Formula & Symmetry & System & Functional & Remark & Result & lab value \\
\hline
omega-phase titanium & - & -1.5% uniaxial strain along [0001] & DFT-HSE06 & - & density of states within about 0.2 eV of the Fermi level 0.374 states/eV per atom; mean Fermi velocity 2.133 10⁵ m/s; energy relative to the unstrained cell 3.457 meV/atom; uniaxial stress, positive in tension -4.735 GPa & - \\
HfCoGe$_{2}$ & #129 & +1.5% biaxial strain in the (110) plane & mBEEF & - & density of states within about 0.2 eV of the Fermi level 0.414 states/eV per atom & - \\
LaRh$_{2}$NiB & #123 & on the lattice of ScRh2NiB & DFT-PBEsol & - & density of states within about 0.2 eV of the Fermi level 0.145 states/eV per atom; largest spin moment on one atom 0.000 μB; Drude plasma energy (mean over directions) 3.270 eV; Drude plasma energy (in the basal plane) 3.572 eV; Drude plasma energy (along c) 2.560 eV; resistivity times mean free path, ρλ (mean over directions) 32.34 10⁻¹⁶ Ω m² & - \\
CaGeN & #129 & +2% uniaxial strain along [001] & SCAN & - & density of states within about 0.2 eV of the Fermi level 0.164 states/eV per atom & - \\
CaPdCu$_{2}$ & #160 & - & DFT-r2SCAN & - & density of states within about 0.2 eV of the Fermi level 0.354 states/eV per atom; mean Fermi velocity 7.401 10⁵ m/s & - \\
GePb9 & R3m & - & TPSS & doubtful & density of states within about 0.2 eV of the Fermi level 0.292 states/eV per atom & - \\
MgPt$_{5}$ & #65 & - & BLYP & - & density of states within about 0.2 eV of the Fermi level 0.823 states/eV per atom & - \\
Y$_{3}$Au$_{2}$Ga & #123 & +1.5% uniaxial strain along [100], other dimensions held & DFT (LDA) & - & density of states within about 0.2 eV of the Fermi level 0.611 states/eV per atom; energy relative to the unstrained cell 1.913 meV/atom; uniaxial stress, positive in tension 1.888 GPa & - \\
CrRh$_{4}$ & #87 & -0.5% uniaxial strain along [100] & DFT-PBEsol & - & density of states within about 0.2 eV of the Fermi level 1.130 states/eV per atom; spin polarisation near the Fermi level 9.93 %; largest spin moment on one atom 1.527 μB; energy relative to the unstrained cell 0.351 meV/atom; uniaxial stress, positive in tension -1.711 GPa & - \\
ordered CdSe$_{0.25}$Te$_{0.75}$ & #123 & - & DFT-HSE06 & - & density of states within about 0.2 eV of the Fermi level 0.242 states/eV per atom & - \\
Lu$_{2}$AsO$_{2}$ & #139 & - & DFT-PBEsol & - & density of states within about 0.2 eV of the Fermi level 0.144 states/eV per atom; shear modulus (Hill average) 32.48 GPa; Young's modulus (Hill average) 86.59 GPa; elastic constant C11 164.1 GPa; elastic constant C12 83.60 GPa; elastic constant C13 34.76 GPa & - \\
Ca$_{2}$PdNiZn & #44 & - & optB86b-vdW & - & density of states within about 0.2 eV of the Fermi level 0.463 states/eV per atom & - \\
Zr3Ti2Zn & P4/mmm & - & r2SCAN+D3(BJ)-ATM & - & density of states within about 0.2 eV of the Fermi level 1.321 states/eV per atom & - \\
ordered Mo$_{0.5}$W$_{0.5}$Ge$_{2}$ & #65 & at 6 GPa & DFT-PBEsol & - & density of states within about 0.2 eV of the Fermi level 0.241 states/eV per atom & - \\
Pt2Mo-type VNi$_{2}$ & #71 & -0.8% biaxial strain in the (001) plane & r2SCAN-L & - & density of states within about 0.2 eV of the Fermi level 0.840 states/eV per atom; mean Fermi velocity 3.524 10⁵ m/s & - \\
MnRh & #221 & +2.4% biaxial strain in the (110) plane, other dimensions held & SCAN+rVV10 & - & density of states within about 0.2 eV of the Fermi level 0.921 states/eV per atom; mean Fermi velocity 3.809 10⁵ m/s; spin polarisation near the Fermi level 62.60 %; largest spin moment on one atom 3.791 μB; energy relative to the unstrained cell 24.00 meV/atom; mean in-plane stress, positive in tension 9.805 GPa & unstrained MnRh (tetragonal CuAu (L1_0) type, P4/mmm): ordered moment = 2.3 μB (for Mn, 77 K, neutron diffraction) \\